Simulation summary

- 4-atom Ag cluster adsorbed on Si(111) whose top Si atoms each carry one CH3, unreacted with the surface: PBEsol (remark: the same calculation in r2SCAN+rVV10 missed its lab check; the flat form may be barely stable, or a saddle) energy of the heaped or upright form less the flat-lying form -0.22 eV
- Cu6/Cu(111), unreacted with the surface: r2SCAN+rVV10 (remark: this method missed its lab check) energy of the heaped or upright form less the flat-lying form 0.43 eV
- cluster of 4 Bi atoms on a MoS2 monolayer, unreacted with the surface: r2SCAN+rVV10 (remark: this method missed its lab check; the flat form isn't level) energy of the heaped or upright form less the flat-lying form -1.47 eV
- cluster of 5 In atoms on adsorbate-free tetragonal W2N(001) isostructural with β-Mo2N, unreacted with the surface: RPBE (remark: the same calculation in r2SCAN+rVV10 missed its lab check; the surface is metastable, as it has a lower form) energy of the heaped or upright form less the flat-lying form 0.42 eV